{"compound": "tetragonal Al3P2As", "space_group": "P-4m2, tetragonal", "system": "neutral Al monovacancy (site 1 of 4), 48 atoms per supercell", "method": "r2SCAN", "mean outward shift of the defect site's first shell of neighbours [Å]": 0.176, "largest shift of a host atom [Å]": 0.198}